[DD-RSH-CAM] rutile titanium(IV) oxide [P4₂/mnm, #136], interstitial potassium (remark: a lower state may be missing; this method missed its lab check on levels): ZPL energy for hole capture by the 0 charge state = 3.39 eV, E_rel (h⁺ capture at q = 0) = 1.00 eV, mean phonon energy of the q → q + 1 hole-capture transition with q = 0 = 80 meV, lower bound on the HR factor for hole capture at charge 0 = 12.5, classical activation energy for non-radiative capture of a hole by the defect with charge 0 = 1.41 eV, photoluminescence peak energy for radiative recombination of a valence-band hole with the defect in charge state 0 = 2.38 eV
[HSE06 hybrid DFT] α-quartz SiO2 [P3221], Cr on Si's site (remark: this method missed its lab check on levels): ZPL energy for hole capture by the -1 charge state = 4.63 eV, E_rel (h⁺ capture at q = -1) = 1.44 eV, mean phonon energy of the q → q + 1 hole-capture transition with q = -1 = 101 meV, classical activation energy for non-radiative capture of a hole by the defect with charge -1 = 1.76 eV, photoluminescence peak energy for radiative recombination of a valence-band hole with the defect in charge state -1 = 3.19 eV, 300 K emission peak width (FWHM) for capture of a VBM hole by the -1 charge state = 0.92 eV
[HSE06 hybrid DFT] hawleyite (cadmium monosulfide), substitutional molybdenum impurity at the cadmium site: ZPL energy for hole capture by the +1 charge state = 1.33 eV, E_rel (h⁺ capture at q = +1) = 0.59 eV, mean phonon energy of the q → q + 1 hole-capture transition with q = +1 = 33 meV, lower bound on the HR factor for hole capture at charge +1 = 17.5, classical activation energy for non-radiative capture of a hole by the defect with charge +1 = 0.24 eV, photoluminescence peak energy for radiative recombination of a valence-band hole with the defect in charge state +1 = 0.74 eV
[r2SCAN with HSE06 band edges] polar orthorhombic zirconium(IV) oxide, substitutional silicon impurity at the oxygen site, on the 4a site with 3 Zr + 1 O neighbours at a mean 2.23 Å: ZPL energy for hole capture by the +2 charge state = 3.16 eV, E_rel (h⁺ capture at q = +2) = 1.08 eV, mean phonon energy of the q → q + 1 hole-capture transition with q = +2 = 58 meV, lower bound on the HR factor for hole capture at charge +2 = 18.5, classical activation energy for non-radiative capture of a hole by the defect with charge +2 = 1.00 eV, 300 K emission peak width (FWHM) for capture of a VBM hole by the +2 charge state = 0.66 eV
[DD-RSH-CAM] ordered Ga₀.₁₂₅Al₀.₈₇₅N [Cm, #8], substitutional zirconium impurity at the gallium site, an ordered alloy (remark: a lower state may be missing; this method missed its lab check on levels): ZPL energy for hole capture by the 0 charge state = 5.14 eV, E_rel (h⁺ capture at q = 0) = 0.81 eV, mean phonon energy of the q → q + 1 hole-capture transition with q = 0 = 80 meV, lower bound on the HR factor for hole capture at charge 0 = 10.2, classical activation energy for non-radiative capture of a hole by the defect with charge 0 = 5.74 eV, photoluminescence peak energy for radiative recombination of a valence-band hole with the defect in charge state 0 = 4.33 eV
[r2SCAN with HSE06 band edges] macedonite (lead(II) titanate), substitutional ruthenium impurity at the lead site: zero-phonon line for electron capture in charge state +1 = 1.56 eV, Franck–Condon shift for electron capture at charge +1 = 0.78 eV, avg. phonon energy (e⁻ capture at q = +1) = 58 meV, lower bound to the Huang-Rhys S factor for electron capture at a centre in charge state +1 = 13.5, classical barrier height E_b for radiationless electron capture at defect charge +1 = 0.19 eV, photoluminescence linewidth at 300 K for recombination of a conduction-band electron with the defect in charge state +1 = 0.56 eV
[DD-RSH-CAM] ordered Sc₀.₁₂₅Al₀.₈₇₅N [Cm, #8], interstitial molybdenum, an ordered alloy (remark: a lower state may be missing; this method missed its lab check on levels): ZPL energy for hole capture by the +1 charge state = 3.31 eV, E_rel (h⁺ capture at q = +1) = 0.67 eV, mean phonon energy of the q → q + 1 hole-capture transition with q = +1 = 83 meV, lower bound on the HR factor for hole capture at charge +1 = 8.1, classical activation energy for non-radiative capture of a hole by the defect with charge +1 = 2.59 eV, photoluminescence peak energy for radiative recombination of a valence-band hole with the defect in charge state +1 = 2.64 eV
[r2SCAN with HSE06 band edges] α-gallium sesquioxide [R3̄c, #167], substitutional bismuth impurity at the gallium site (remark: a charge may not be stable): zero-phonon line for electron capture in charge state +2 = 2.39 eV, Franck–Condon shift for electron capture at charge +2 = 1.20 eV, avg. phonon energy (e⁻ capture at q = +2) = 75 meV, lower bound to the Huang-Rhys S factor for electron capture at a centre in charge state +2 = 15.9, classical barrier height E_b for radiationless electron capture at defect charge +2 = 0.30 eV, photoluminescence linewidth at 300 K for recombination of a conduction-band electron with the defect in charge state +2 = 0.75 eV
[r2SCAN with HSE06 band edges] ordered Hf₀.₅Zr₀.₅O₂ [P1̄, #2], substitutional phosphorus impurity at the zirconium site, an ordered alloy (remark: this method missed its lab check on levels): ZPL energy for hole capture by the -1 charge state = 2.73 eV, E_rel (h⁺ capture at q = -1) = 1.17 eV, mean phonon energy of the q → q + 1 hole-capture transition with q = -1 = 73 meV, lower bound on the HR factor for hole capture at charge -1 = 16.0, classical activation energy for non-radiative capture of a hole by the defect with charge -1 = 0.52 eV, 300 K emission peak width (FWHM) for capture of a VBM hole by the -1 charge state = 0.73 eV
[HSE06 hybrid DFT] zinc-blende AlP [F-43m], interstitial Ni (remark: a lower state may be missing; this method missed its lab check on levels): zero-phonon line for electron capture in charge state +1 = 1.19 eV, Franck–Condon shift for electron capture at charge +1 = 0.25 eV, avg. phonon energy (e⁻ capture at q = +1) = 43 meV, lower bound to the Huang-Rhys S factor for electron capture at a centre in charge state +1 = 5.8, classical barrier height E_b for radiationless electron capture at defect charge +1 = 0.90 eV, emission maximum assuming radiative electron capture by a center of charge +1 = 0.94 eV
[HSE06 hybrid DFT] rock-salt magnesium monoxide, substitutional barium impurity at the magnesium site: zero-phonon line for electron capture in charge state +1 = 5.98 eV, Franck–Condon shift for electron capture at charge +1 = 1.08 eV, avg. phonon energy (e⁻ capture at q = +1) = 77 meV, lower bound to the Huang-Rhys S factor for electron capture at a centre in charge state +1 = 14.0, classical barrier height E_b for radiationless electron capture at defect charge +1 = 5.59 eV, emission maximum assuming radiative electron capture by a center of charge +1 = 4.90 eV
[DD-RSH-CAM] ordered In₀.₁₂₅Al₀.₈₇₅N [Cm, #8], substitutional nickel impurity at the aluminum site, an ordered alloy, on the 2a site with 4 N neighbours at a mean 1.91 Å (remark: this method missed its lab check on levels): zero-phonon line for electron capture in charge state 0 = 3.33 eV, Franck–Condon shift for electron capture at charge 0 = 0.84 eV, avg. phonon energy (e⁻ capture at q = 0) = 85 meV, lower bound to the Huang-Rhys S factor for electron capture at a centre in charge state 0 = 9.9, classical barrier height E_b for radiationless electron capture at defect charge 0 = 1.85 eV, emission maximum assuming radiative electron capture by a center of charge 0 = 2.49 eV
[HSE06 hybrid DFT] monoclinic hafnium(IV) oxide [P2₁/c, #14], interstitial tantalum (remark: a lower state may be missing; this method missed its lab check on levels): ZPL energy for hole capture by the +3 charge state = 3.05 eV, E_rel (h⁺ capture at q = +3) = 0.94 eV, mean phonon energy of the q → q + 1 hole-capture transition with q = +3 = 65 meV, lower bound on the HR factor for hole capture at charge +3 = 14.6, classical activation energy for non-radiative capture of a hole by the defect with charge +3 = 1.18 eV, photoluminescence peak energy for radiative recombination of a valence-band hole with the defect in charge state +3 = 2.11 eV
[HSE06 hybrid DFT] 2H-molybdenum(IV) telluride, substitutional arsenic impurity at the molybdenum site (remark: this method missed its lab check on levels): ZPL energy for hole capture by the -1 charge state = 0.65 eV, E_rel (h⁺ capture at q = -1) = 0.10 eV, mean phonon energy of the q → q + 1 hole-capture transition with q = -1 = 17 meV, lower bound on the HR factor for hole capture at charge -1 = 5.8, classical activation energy for non-radiative capture of a hole by the defect with charge -1 = 0.80 eV, photoluminescence peak energy for radiative recombination of a valence-band hole with the defect in charge state -1 = 0.56 eV
[r2SCAN with HSE06 band edges] YAG (yttrium aluminium garnet) [Ia3̄d, #230], substitutional silicon impurity at the oxygen site (remark: an unsure finite-size correction): ZPL energy for hole capture by the +2 charge state = 3.75 eV, E_rel (h⁺ capture at q = +2) = 1.74 eV, 300 K emission peak width (FWHM) for capture of a VBM hole by the +2 charge state = 0.84 eV
[HSE06 hybrid DFT] CuAu-I Ga₀.₅Al₀.₅As, substitutional germanium impurity at the gallium site, an ordered alloy (remark: not converged with the cell's size; this method missed its lab check on levels): ZPL energy for hole capture by the 0 charge state = 1.67 eV, E_rel (h⁺ capture at q = 0) = 0.20 eV, mean phonon energy of the q → q + 1 hole-capture transition with q = 0 = 28 meV, lower bound on the HR factor for hole capture at charge 0 = 7.1, classical activation energy for non-radiative capture of a hole by the defect with charge 0 = 2.68 eV, photoluminescence peak energy for radiative recombination of a valence-band hole with the defect in charge state 0 = 1.47 eV
[DD-RSH-CAM] 4H-carborundum, substitutional magnesium impurity at the silicon site, on the 2a site with 4 C neighbours at a mean 1.88 Å (remark: a lower state may be missing): zero-phonon line for electron capture in charge state -1 = 1.96 eV, Franck–Condon shift for electron capture at charge -1 = 0.34 eV, avg. phonon energy (e⁻ capture at q = -1) = 81 meV, lower bound to the Huang-Rhys S factor for electron capture at a centre in charge state -1 = 4.2, classical barrier height E_b for radiationless electron capture at defect charge -1 = 1.95 eV, emission maximum assuming radiative electron capture by a center of charge -1 = 1.62 eV
[r2SCAN with HSE06 band edges] rutile MgF2 [P42/mnm], Sn on Mg's site (remark: a charge may not be stable): zero-phonon line for electron capture in charge state +1 = 4.98 eV, Franck–Condon shift for electron capture at charge +1 = 2.08 eV, avg. phonon energy (e⁻ capture at q = +1) = 62 meV, lower bound to the Huang-Rhys S factor for electron capture at a centre in charge state +1 = 33.4, classical barrier height E_b for radiationless electron capture at defect charge +1 = 1.01 eV, photoluminescence linewidth at 300 K for recombination of a conduction-band electron with the defect in charge state +1 = 0.93 eV
[DD-RSH-CAM] 2H-WS2 [P63/mmc], Pd on W's site: zero-phonon line for electron capture in charge state 0 = 0.95 eV
[HSE06 hybrid DFT] B-Ta2O5 [C2/c], H on O's site, on the 8f site with 2 Ta neighbours at a mean 1.92 Å (remark: this method missed its lab check on levels): ZPL energy for hole capture by the 0 charge state = 4.42 eV, E_rel (h⁺ capture at q = 0) = 0.79 eV, mean phonon energy of the q → q + 1 hole-capture transition with q = 0 = 95 meV, lower bound on the HR factor for hole capture at charge 0 = 8.3, classical activation energy for non-radiative capture of a hole by the defect with charge 0 = 4.14 eV, photoluminescence peak energy for radiative recombination of a valence-band hole with the defect in charge state 0 = 3.63 eV
[DD-RSH-CAM] ferroelectric lithium metatantalate, interstitial molybdenum (remark: a lower state may be missing; the guest may have taken a host atom's site; this method missed its lab check on levels): zero-phonon line for electron capture in charge state +5 = 3.41 eV, Franck–Condon shift for electron capture at charge +5 = 1.22 eV, avg. phonon energy (e⁻ capture at q = +5) = 84 meV, lower bound to the Huang-Rhys S factor for electron capture at a centre in charge state +5 = 14.5, classical barrier height E_b for radiationless electron capture at defect charge +5 = 0.99 eV, emission maximum assuming radiative electron capture by a center of charge +5 = 2.19 eV
[r2SCAN+rVV10 with HSE06 band edges] 2H-molybdenum(IV) selenide, interstitial zinc (remark: a lower state may be missing): ZPL energy for hole capture by the 0 charge state = 0.76 eV, E_rel (h⁺ capture at q = 0) = 0.03 eV, 300 K emission peak width (FWHM) for capture of a VBM hole by the 0 charge state = 0.09 eV
[HSE06 hybrid DFT] zinc-blende aluminium antimonide, substitutional iron impurity at the aluminum site (remark: this method missed its lab check on levels): zero-phonon line for electron capture in charge state 0 = 1.44 eV, Franck–Condon shift for electron capture at charge 0 = 0.09 eV, emission maximum assuming radiative electron capture by a center of charge 0 = 1.35 eV, photoluminescence linewidth at 300 K for recombination of a conduction-band electron with the defect in charge state 0 = 0.16 eV
[r2SCAN with HSE06 band edges + a polaron self-interaction correction] wurtzite gallium mononitride [P6₃mc, #186], interstitial fluorine (remark: a lower state may be missing; a charge may not be stable): zero-phonon line for electron capture in charge state 0 = 2.52 eV, Franck–Condon shift for electron capture at charge 0 = 1.66 eV, avg. phonon energy (e⁻ capture at q = 0) = 37 meV, lower bound to the Huang-Rhys S factor for electron capture at a centre in charge state 0 = 44.7, classical barrier height E_b for radiationless electron capture at defect charge 0 = 0.11 eV, photoluminescence linewidth at 300 K for recombination of a conduction-band electron with the defect in charge state 0 = 0.74 eV
[HSE06 hybrid DFT] diamond (carbon), interstitial argon (remark: the carriers may be the host's own; a lower state may be missing; this method missed its lab check on levels): zero-phonon line for electron capture in charge state +1 = 3.94 eV, Franck–Condon shift for electron capture at charge +1 = 0.18 eV, avg. phonon energy (e⁻ capture at q = +1) = 126 meV, lower bound to the Huang-Rhys S factor for electron capture at a centre in charge state +1 = 1.4, classical barrier height E_b for radiationless electron capture at defect charge +1 = 19.63 eV, emission maximum assuming radiative electron capture by a center of charge +1 = 3.76 eV
[HSE06 hybrid DFT] diamond cubic elemental silicon [Fd3̄m, #227], substitutional erbium (remark: not converged with the cell's size; a charge may not be stable; not checked against measurements): zero-phonon line for electron capture in charge state 0 = 0.59 eV, Franck–Condon shift for electron capture at charge 0 = 0.26 eV, avg. phonon energy (e⁻ capture at q = 0) = 25 meV, lower bound to the Huang-Rhys S factor for electron capture at a centre in charge state 0 = 10.7, classical barrier height E_b for radiationless electron capture at defect charge 0 = 0.10 eV, emission maximum assuming radiative electron capture by a center of charge 0 = 0.32 eV
[r2SCAN with HSE06 band edges] ceria (ceric oxide) [Fm3̄m, #225], substitutional nitrogen impurity at the oxygen site (remark: this method missed its lab check on levels): zero-phonon line for electron capture in charge state 0 = 2.17 eV, Franck–Condon shift for electron capture at charge 0 = 0.59 eV, avg. phonon energy (e⁻ capture at q = 0) = 43 meV, lower bound to the Huang-Rhys S factor for electron capture at a centre in charge state 0 = 13.7, classical barrier height E_b for radiationless electron capture at defect charge 0 = 1.07 eV, photoluminescence linewidth at 300 K for recombination of a conduction-band electron with the defect in charge state 0 = 0.45 eV
[DD-RSH-CAM] 2H-aluminium nitride, substitutional yttrium impurity at the aluminum site: zero-phonon line for electron capture in charge state +1 = 5.64 eV, Franck–Condon shift for electron capture at charge +1 = 0.84 eV, avg. phonon energy (e⁻ capture at q = +1) = 74 meV, lower bound to the Huang-Rhys S factor for electron capture at a centre in charge state +1 = 11.4, classical barrier height E_b for radiationless electron capture at defect charge +1 = 6.83 eV, emission maximum assuming radiative electron capture by a center of charge +1 = 4.80 eV
[DD-RSH-CAM] α-Si3N4 [P31c], K on Si's site, on the 6c site with 4 N neighbours at a mean 1.74 Å (remark: a charge may not be stable): ZPL energy for hole capture by the -2 charge state = 4.06 eV, E_rel (h⁺ capture at q = -2) = 3.11 eV, mean phonon energy of the q → q + 1 hole-capture transition with q = -2 = 34 meV, lower bound on the HR factor for hole capture at charge -2 = 91.1, classical activation energy for non-radiative capture of a hole by the defect with charge -2 = 0.07 eV
[DD-RSH-CAM] bixbyite diindium trioxide [Ia3̄, #206], interstitial fluorine (remark: a lower state may be missing; this method missed its lab check on levels): zero-phonon line for electron capture in charge state 0 = 1.72 eV, Franck–Condon shift for electron capture at charge 0 = 1.68 eV, avg. phonon energy (e⁻ capture at q = 0) = 44 meV, lower bound to the Huang-Rhys S factor for electron capture at a centre in charge state 0 = 38.2, classical barrier height E_b for radiationless electron capture at defect charge 0 = 0.00 eV
[DD-RSH-CAM] zinc-blende ZnSe [F-43m], interstitial Ta (remark: a lower state may be missing; this method missed its lab check on levels): ZPL energy for hole capture by the +1 charge state = 2.46 eV, E_rel (h⁺ capture at q = +1) = 0.39 eV, mean phonon energy of the q → q + 1 hole-capture transition with q = +1 = 21 meV, lower bound on the HR factor for hole capture at charge +1 = 18.4, classical activation energy for non-radiative capture of a hole by the defect with charge +1 = 2.77 eV, photoluminescence peak energy for radiative recombination of a valence-band hole with the defect in charge state +1 = 2.07 eV
[r2SCAN with HSE06 band edges] ordered Ga₀.₂₅Al₀.₇₅P [P4̄3m, #215], substitutional molybdenum impurity at the aluminum site, an ordered alloy: ZPL energy for hole capture by the 0 charge state = 1.37 eV, E_rel (h⁺ capture at q = 0) = 0.09 eV, 300 K emission peak width (FWHM) for capture of a VBM hole by the 0 charge state = 0.16 eV